Computed values

compound & system & theory & remark & O 1s binding energy shift in the initial-state approximation, relative to the O mean in the pristine film [eV] & initial-state chemical shift of the O 1s XPS binding energy from the same atom's defect-free value [eV] \\
\hline
a-InGaZnO4 (low density, 5.24 g/cc) & O atom (neighbours Ga at 1.87 Å (which has 4 O), In at 2.03 Å (5 O), In at 2.19 Å (5 O); 2.39 Å from the defect) at an O vacancy (charge +2; the missing O was bonded to 1 In and 2 Zn; nearest metals Zn at 2.2 Å, In at 2.4 Å, Zn at 3.0 Å, Ga at 3.1 Å and Ga at 3.2 Å) & r2SCAN meta-GGA & not checked against measurements; a learned potential made the glass; without the cell's charged background, about 0.2 eV higher per unit of positive charge; with the core hole its sign may differ & 0.90 & 1.02 \\